Calculated properties

When trigonal GaAl₃PAs₃ (P3m1, trigonal) is calculated with HSE, the calculated minimum direct band gap is 2.175 eV.